First-principles data

formula; symmetry; system; functional; remark; top optical phonon [cm⁻¹]
hcp ruthenium; -; -; PET-OMAD-S (machine-learned potential); without LO-TO splitting; 255
MgZn4S5; R3m; -1.5% biaxial strain in the (0001) plane; r2SCAN; without LO-TO splitting; 411
LiSbSe2; -; freestanding sheet, -1% biaxial strain in its plane; MACE-MPA-0+D3(BJ) (machine-learned potential); without LO-TO splitting; 257
TaSi3C4; P3m1; -; PET-OMAD-S (machine-learned potential); without LO-TO splitting; 865